Computed values

Task: estimate the r2SCAN meta-GGA result for an O atom (bonded to 2 In and 1 Zn; 2.52 Å from the defect) at interstitial H (charge -1; as a hydroxyl; nearest metals Zn at 2.4 Å, Ga at 2.5 Å, In at 2.6 Å, In at 2.7 Å and Zn at 3.0 Å) in amorphous InGaZnO₄ generated with a cooling rate of 3 K/ps (remark: not checked against measurements; a learned potential made the glass; it may ionize in a larger cell; metals trap two of the electrons, and in HSE06 such forms are almost never as stable as charge +1; includes a lasting rearrangement of the glass; without the cell's charged background, about 0.2 eV higher per unit of positive charge; with the core hole its sign may differ).
Answer: O 1s BE shift (initial state only) vs. mean O BE of the defect-free film -0.57 eV and defect-induced initial-state shift in the O 1s binding energy of the same atom -0.01 eV